[B3LYP-D4/C-PCM] the first transition state in the aqueous oxidation of the Si-Si bond of Si(OH)-Si at a corner of a ten-atom cage cut from silicon and capped with H, as on a (111) face (a cluster model of silicon) by H2O2 with HF, 3 further explicit waters, etchant at 1 mol/L, its parts already together, multistep oxidation; at this point: Si-O forms and 3 H transfers: distance between the central Si and the leaving Si = 2.346 Å, imaginary frequency magnitude = 296 cm^-1, Si···O distance for the bond being formed = 2.032 Å, ∠(incoming group···central atom–leaving group) = 89 °
[B3LYP-D4/C-PCM] the first transition state in the aqueous oxidation of the Si-Si bond of Si(SiH3)2F-SiH3 (a cluster model of silicon) by H2O2 with F⁻, 3 further explicit waters, etchant at 1 mol/L, its parts already together, multistep oxidation; at this point: Si-O forms and H transfer: distance between the central Si and the leaving Si = 2.355 Å, imaginary frequency magnitude = 75 cm^-1, Si···O distance for the bond being formed = 2.134 Å, ∠(incoming group···central atom–leaving group) = 85 °
[B3LYP-D4/C-PCM] the intermediate in the aqueous cleavage of the Si-Si bond of SiF-Si at a corner of a ten-atom cage cut from silicon and capped with H, as on a (111) face (a cluster model of silicon) by water (helped by H3PO4), 3 further explicit waters, etchant at 1 mol/L, associative path; at this point: adduct: distance between the central Si and the leaving Si = 2.474 Å, silicon–oxygen distance in the new bond = 1.797 Å, angle of the new bond relative to the bond to the leaving group = 89 °
[B3LYP-D4/C-PCM] second intermediate in the aqueous cleavage of the Si-Si bond of Si(OH)3-Si(GeH3)3 (a cluster model of SiGe) by F⁻, 3 further explicit waters, etchant at 1 mol/L, associative path; at this point: with the bond broken and a new group on the center: distance between the central Si and the leaving Si = 4.032 Å, silicon–fluorine distance in the new bond = 1.614 Å, angle of the new bond relative to the bond to the leaving group = 153 °
[B3LYP-D4/C-PCM] intermediate in the aqueous oxidation of the Si-Si bond of SiH(SiH3)F-SiH3 (a cluster model of silicon) by H2O2 with F⁻, 3 further explicit waters, etchant at 1 mol/L, its parts already together, multistep oxidation; at this point: adduct: distance between the central Si and the leaving Si = 2.362 Å, silicon–oxygen distance in the new bond = 1.965 Å, angle of the new bond relative to the bond to the leaving group = 87 °
[B3LYP-D4/C-PCM] the first intermediate in the aqueous cleavage of the Si-Si bond of SiH2(SiH3)-SiH3 (a cluster model of silicon) by OH⁻, 2 further explicit waters, etchant at 1 mol/L, associative path; at this point: adduct: distance between the central Si and the leaving Si = 2.349 Å, silicon–oxygen distance in the new bond = 1.899 Å, angle of the new bond relative to the bond to the leaving group = 95 °
[B3LYP-D4/C-PCM] the first intermediate in the aqueous cleavage of the Si-Si bond of SiH(SiH3)(OH)-SiH3 (a cluster model of silicon) by NH2O⁻, 3 further explicit waters, etchant at 1 mol/L, associative path; at this point: adduct: distance between the central Si and the leaving Si = 2.362 Å
[B3LYP-D4/C-PCM] third transition state in the aqueous cleavage of the Si-Si bond of SiH2(OH)-SiH3 (a cluster model of silicon) by F⁻ with NH4⁺, 3 further explicit waters, etchant at 1 mol/L, its parts already together, associative path; at this point: H transfer: distance between the central Si and the leaving Si = 4.125 Å, imaginary frequency magnitude = 519 cm^-1
[B3LYP-D4/C-PCM] fifth transition state in the aqueous cleavage of the Si-Si bond of SiF3-SiH3 (a cluster model of silicon) by NH2O⁻, 3 further explicit waters, etchant at 1 mol/L, associative path; at this point: Si-Si breaks: distance between the central Si and the leaving Si = 3.236 Å, imaginary frequency magnitude = 103 cm^-1
[B3LYP-D4/C-PCM] the intermediate in the aqueous oxidation of the Si-Si bond of SiH2(SiH3)-SiH3 (a cluster model of silicon) by HO2⁻, 6 further explicit waters, etchant at 1 mol/L, multistep oxidation; at this point: with the bond whole: distance between the central Si and the leaving Si = 2.367 Å
[B3LYP-D4/C-PCM] the second intermediate in the aqueous cleavage of the Si-Si bond of Si(OH)F-Si on an edge of a ten-atom cage cut from silicon and capped with H, as on a (100) face (a cluster model of silicon) by HF2⁻ with NH4⁺, 3 further explicit waters, etchant at 1 mol/L, its parts already together, associative path; at this point: with the bond broken and a new group on the center: distance between the central Si and the leaving Si = 4.251 Å
[B3LYP-D4/C-PCM] transition state in the aqueous oxidation of the Si-Si bond of SiH-Si at a corner of a ten-atom cage cut from silicon and capped with H, as on a (111) face (a cluster model of silicon) by H2O2 with HCl, 3 further explicit waters, etchant at 1 mol/L, its parts already together, one-step oxidation; at this point: 2 Si-O bonds form, Si-Si breaks, O-O breaks and 2 H transfers: distance between the central Si and the leaving Si = 2.429 Å, imaginary frequency magnitude = 452 cm^-1, Si···O distance for the bond being formed = 2.626 Å, ∠(incoming group···central atom–leaving group) = 45 °
[B3LYP-D4/C-PCM] aqueous-phase intermediate in Si-Si bond oxidation of cluster Si(SiH3)(OH)2-SiH3 (silicon model) with H2O2, 6 further explicit waters, etchant at 1 mol/L, multistep oxidation; at this point: adduct: distance between the central Si and the leaving Si = 2.361 Å
[B3LYP-D4/C-PCM] first transition state in the aqueous oxidation of the Si-Si bond of Si(SiH3)3-SiH3 (a cluster model of silicon) by H2O2 with HF, 3 further explicit waters, etchant at 1 mol/L, its parts already together, multistep oxidation; at this point: Si-F forms and 2 H transfers: distance between the central Si and the leaving Si = 2.438 Å, imaginary frequency magnitude = 131 cm^-1
[B3LYP-D4/C-PCM] first transition state in the aqueous cleavage of the Si-Si bond of Si(OH)3-SiH2BH3⁻ (a cluster model of boron-doped silicon) by OH⁻, 3 further explicit waters, etchant at 1 mol/L, associative path; at this point: Si-O forms (remark: continuum solvation is poor at so high a charge): distance between the central Si and the leaving Si = 2.343 Å, imaginary frequency magnitude = 157 cm^-1, Si···O distance for the bond being formed = 2.368 Å, ∠(incoming group···central atom–leaving group) = 84 °
[B3LYP-D4/C-PCM] first transition state in the aqueous cleavage of the Si-Si bond of Si(SiH3)2F-SiH3 (a cluster model of silicon) by HF with H3O⁺, 3 further explicit waters, etchant at 1 mol/L, its parts already together, associative path; at this point: Si-F forms and 2 H transfers: distance between the central Si and the leaving Si = 2.345 Å, imaginary frequency magnitude = 145 cm^-1, Si···F distance for the bond being formed = 2.210 Å, ∠(incoming group···central atom–leaving group) = 81 °
[B3LYP-D4/C-PCM] the intermediate in the aqueous oxidation of the Si-Si bond of SiH2-Si on an edge of a ten-atom cage cut from silicon and capped with H, as on a (100) face (a cluster model of silicon) by H2O2 with F⁻, 3 further explicit waters, etchant at 1 mol/L, its parts already together, multistep oxidation; at this point: adduct: distance between the central Si and the leaving Si = 2.367 Å, silicon–oxygen distance in the new bond = 1.929 Å, angle of the new bond relative to the bond to the leaving group = 85 °
[B3LYP-D4/C-PCM] the third transition state in the aqueous cleavage of the Si-Si bond of SiH(SiH3)2-SiH3 (a cluster model of silicon) by HF2⁻, 6 further explicit waters, etchant at 1 mol/L, associative path; at this point: 2 H transfers: distance between the central Si and the leaving Si = 3.542 Å, imaginary frequency magnitude = 942 cm^-1
[B3LYP-D4/C-PCM] intermediate in the aqueous cleavage of the Si-Si bond of SiH2(SiH3)-SiH3 (a cluster model of silicon) by HF, 1 further explicit water, etchant at 1 mol/L, associative path; at this point: adduct (remark: a structure keeps a stray imaginary mode): distance between the central Si and the leaving Si = 2.468 Å, silicon–fluorine distance in the new bond = 1.799 Å, angle of the new bond relative to the bond to the leaving group = 173 °
[B3LYP-D4/C-PCM] first TS in HF2⁻-mediated Si-Si bond cleavage of the silicon cluster SiH(SiH3)2-SiH3 in water, 1 further explicit water, etchant at 1 mol/L, associative path; at this point: Si-F forms: distance between the central Si and the leaving Si = 2.342 Å, imaginary frequency magnitude = 82 cm^-1, Si···F distance for the bond being formed = 2.077 Å, ∠(incoming group···central atom–leaving group) = 85 °